When a neutral silver-on-gold antisite (Ag_{Au}) (site 1 of 3) in orthorhombic Ag1 Au4 Ga3 Sr2 (C222, no. 21) (30-atom cell) is calculated with DFT-r2SCAN, the mean radial displacement of the defect's first coordination shell (positive outward) is 0.035 Å and the largest atomic shift in the host crystal is 0.225 Å.
We ran DFT-r2SCAN on a neutral carbon-site vacancy (V_{C}) (site 2 of 3) in monoclinic C3 N4 Zr7 (Cm, no. 8) (42-atom cell) and found that its mean radial displacement of the defect's first coordination shell (positive outward) is 0.108 Å and its largest atomic shift in the host crystal is 0.116 Å.